Compound, Symmetry, System, Method, Remark, Result
HfZr3C2N2, Cm, "S substituting for N (next to 1 Hf and 5 Zr), 12.5% S", PBE, -, DOS near E_F (about ±0.4 eV) 0.268 states/eV per atom
MoReS4, Pmma, -, PBE+D3(BJ), -, DOS near E_F (about ±0.4 eV) 0.415 states/eV per atom
Cr5Te8, P-3m1, -, LDA, -, DOS near E_F (about ±0.4 eV) 0.537 states/eV per atom; spin polarization ratio near the Fermi energy 58.49 %; highest spin moment of any atom 2.876 Bohr magnetons
Si2CGe, Pmm2, -, GFN1-xTB (tight binding), -, DOS near E_F (about ±0.4 eV) 0.053 states/eV per atom
Ga4P3N, P-43m, "neutral Cu at an interstitial site, 32-atom cell", PBE, -, DOS near E_F (about ±0.4 eV) 0.085 states/eV per atom
ZrMoN2, P-6m2, -, rev-vdW-DF2, -, DOS near E_F (about ±0.4 eV) 0.286 states/eV per atom
RuNiAl2, P4/mmm, "neutral Ru vacancy, 32-atom cell", WC, -, DOS near E_F (about ±0.4 eV) 0.416 states/eV per atom
thiospinel CuTi2S4, -, -, PBE, doubtful, DOS near E_F (about ±0.4 eV) 0.479 states/eV per atom
C14 ZrAl2, P63/mmc, "neutral Al vacancy (site 1 of 2), 36-atom cell", r2SCAN, -, DOS near E_F (about ±0.4 eV) 0.487 states/eV per atom
W2MoSi6, C2/m, "neutral W vacancy, 27-atom cell", LDA, -, DOS near E_F (about ±0.4 eV) 0.150 states/eV per atom
BaPtP, P2_13, "P-site As, 1 in 16", LDA, -, DOS near E_F (about ±0.4 eV) 0.396 states/eV per atom
Hf2TiNbN4, P2/m, -, PBE, -, DOS near E_F (about ±0.4 eV) 0.388 states/eV per atom
TiW2CN2, P-6m2, "W-site Bi, 1 in 8", r²SCAN+rVV10, -, DOS near E_F (about ±0.4 eV) 0.317 states/eV per atom
HfTeHF, Pmmm, -, PBEsol, -, DOS near E_F (about ±0.4 eV) 0.192 states/eV per atom; mixing enthalpy with respect to P4/mmm HfTeF2 and P4/mmm HfTeH2 -8.669 meV/atom
Co2NiSi6, P-3m1, "neutral Si vacancy (next to 3 Co, 1 Ni and 6 Si), 36-atom cell", PBE, -, DOS near E_F (about ±0.4 eV) 0.310 states/eV per atom
Ti3Mo3C2N4, P3m1, "O substituting for N (site 1 of 4), 25% O", r2SCAN, -, DOS near E_F (about ±0.4 eV) 0.491 states/eV per atom
Ta2Nb4C3, C2/m, -, PBEsol, -, DOS near E_F (about ±0.4 eV) 0.415 states/eV per atom
Ge, Ia-3, -, PBEsol, -, DOS near E_F (about ±0.4 eV) 0.209 states/eV per atom
MoSiC2, P6_3mc, -, r2SCAN, -, DOS near E_F (about ±0.4 eV) 0.420 states/eV per atom
ZrNbCN, P4/mmm, -, PBEsol, -, DOS near E_F (about ±0.4 eV) 0.378 states/eV per atom
C15 CaAl2, Fd-3m, "Sn substituting for Al, 1 in 16", r2SCAN, -, DOS near E_F (about ±0.4 eV) 0.446 states/eV per atom
Ta3Nb2C5, I4/mmm, "C-site B (next to 4 Nb and 2 Ta), 20% B", PBEsol, -, DOS near E_F (about ±0.4 eV) 0.339 states/eV per atom
L10 PdAu, -, -, PBEsol, doubtful, DOS near E_F (about ±0.4 eV) 0.694 states/eV per atom
anti-CdI2-type Ti2O, P-3m1, "Ti-site vanadium, 12.5% V", PBE, -, DOS near E_F (about ±0.4 eV) 0.499 states/eV per atom